* tetragonal CLaSi2W2 (space group P4/mmm): MS2 electronic DOS in a window of about ±0.4 eV centered on the Fermi energy 0.436 states/eV per atom
* tetragonal In4ScY3 (space group P4/mmm), neutral Y monovacancy (14-fold site), supercell size: 32 atoms: hybrid DFT (HSE06) electronic DOS in a window of about ±0.4 eV centered on the Fermi energy 0.485 states/eV per atom
* monoclinic S2SbSc4Te (space group P2/m): DFT (PBEsol) electronic DOS in a window of about ±0.4 eV centered on the Fermi energy 0.462 states/eV per atom, Hill-averaged shear modulus GH 52.92 GPa, Young's modulus (Voigt–Reuss–Hill average) 132.2 GPa, highest phonon frequency at q = 0 for the cell used in the calculation 341.9 1/cm, Poisson's ratio from the Hill-averaged bulk and shear moduli 0.250, vL (polycrystal) 5.622 km/s
* tetragonal AlCaSi (space group I41md), Ge-on-Si substitution, 1/10 substitution: DFT (r2SCAN) electronic DOS in a window of about ±0.4 eV centered on the Fermi energy 0.334 states/eV per atom
* hexagonal C2Ta3Zn (space group P63/mmc): TM electronic DOS in a window of about ±0.4 eV centered on the Fermi energy 0.388 states/eV per atom
* MgPtPd4 (space group Cmmm), neutral B interstitial, 36-atom cell: r2SCAN+D3(BJ)-ATM electronic DOS in a window of about ±0.4 eV centered on the Fermi energy 0.780 states/eV per atom
* rhombohedral Al2Co3Cu2 (space group R3m): TASK electronic DOS in a window of about ±0.4 eV centered on the Fermi energy 0.635 states/eV per atom, spin polarization near the Fermi level -57.04 %, highest spin magnetic moment among all atomic sites 1.967 μ_B
* tetragonal CuSe4Ta4Te4 (space group I-4m2), neutral interstitial Cu, supercell size: 26 atoms: BEEF-vdW electronic DOS in a window of about ±0.4 eV centered on the Fermi energy 0.538 states/eV per atom
* trigonal C4Ta3Ti3V2 (space group P3m1), Mo-on-Ta substitution (site 2 of 3), 1/12 substitution: DFT (r2SCAN) electronic DOS in a window of about ±0.4 eV centered on the Fermi energy 0.555 states/eV per atom, spin polarization near the Fermi level 23.52 %, M_tot per cell 15.21 μ_B, highest spin magnetic moment among all atomic sites 1.980 μ_B
* hexagonal BHf3Ni2Rh3 (space group P-62m), neutral B-on-Ni antisite, supercell size: 27 atoms: hybrid DFT (HSE06) electronic DOS in a window of about ±0.4 eV centered on the Fermi energy 0.249 states/eV per atom
* In6GaSn2 (space group C2/m): DFT (PBEsol) electronic DOS in a window of about ±0.4 eV centered on the Fermi energy 0.458 states/eV per atom
* monoclinic Al3Ga5N7P (space group Cm), Mn-on-Al substitution (site 2 of 3), 1/6 substitution: DFT (PBEsol) (remark: doubtful: the moment doesn't fit the electron count, so bands are partly filled on this k-mesh) electronic DOS in a window of about ±0.4 eV centered on the Fermi energy 0.102 states/eV per atom, spin polarization near the Fermi level 79.92 %, M_tot per cell 4.503 μ_B, highest spin magnetic moment among all atomic sites 3.618 μ_B
* monoclinic Ge5SiSn2 (space group Cm), neutral Si monovacancy, supercell size: 32 atoms: DFT (r2SCAN) electronic DOS in a window of about ±0.4 eV centered on the Fermi energy 0.177 states/eV per atom
* tetragonal Au4ScV (space group P4/mmm): DFT (PBEsol) electronic DOS in a window of about ±0.4 eV centered on the Fermi energy 0.554 states/eV per atom, spin polarization near the Fermi level 40.41 %, highest spin magnetic moment among all atomic sites 1.527 μ_B
* trigonal Hf2SSe7Ta2 (space group P3m1), neutral interstitial Ta, supercell size: 36 atoms: rVV10 electronic DOS in a window of about ±0.4 eV centered on the Fermi energy 0.509 states/eV per atom
* tetragonal AlMoN3Zr (space group I4mm), S-on-N substitution (next to 4 Al, 1 Mo and 1 Zr), 6.67% S substitution: LAK electronic DOS in a window of about ±0.4 eV centered on the Fermi energy 0.353 states/eV per atom
* L12 TiAl3 (space group Pm-3m), In substituting for Al, 1 in 24: DFT (LDA) electronic DOS in a window of about ±0.4 eV centered on the Fermi energy 0.561 states/eV per atom
* ZrSi2 (space group C2/c), In substituting for Zr, 1 in 10: OFR2 electronic DOS in a window of about ±0.4 eV centered on the Fermi energy 0.298 states/eV per atom
* orthorhombic CoFe2Ni3 (space group Cmmm), neutral Co-on-Ni antisite (next to 2 Co, 6 Fe and 4 Ni), supercell size: 36 atoms: DFT (r2SCAN) electronic DOS in a window of about ±0.4 eV centered on the Fermi energy 0.559 states/eV per atom, spin polarization near the Fermi level -54.12 %, M_tot per cell 59.21 μ_B, highest spin magnetic moment among all atomic sites 3.058 μ_B
* TaMo3S4Se4 (space group P1), As substituting for Se (site 3 of 4), 1 in 8: r2SCAN+D3(BJ) electronic DOS in a window of about ±0.4 eV centered on the Fermi energy 0.409 states/eV per atom
* rhombohedral C3Nb3Ta2Ti (space group R3): r2SCAN+D3(BJ) electronic DOS in a window of about ±0.4 eV centered on the Fermi energy 0.499 states/eV per atom
* Nb12MoAl3 (space group Pmmm), Ga substituting for Al (site 1 of 2), 1 in 6: hybrid DFT (HSE06) electronic DOS in a window of about ±0.4 eV centered on the Fermi energy 0.754 states/eV per atom
* La8SnSb3Te4 (space group R-3m): DFT (LDA) electronic DOS in a window of about ±0.4 eV centered on the Fermi energy 0.378 states/eV per atom
* BaMg2Ga6 (space group Immm), La substituting for Ba, 1 in 4: DFT (r2SCAN) electronic DOS in a window of about ±0.4 eV centered on the Fermi energy 0.296 states/eV per atom